DFT results

[r²SCAN] rhombohedral PtY₃Gd₃Sr₄Ba₃Te₁₂ in R3, rhombohedral: G = 22 GPa, Young's modulus = 53 GPa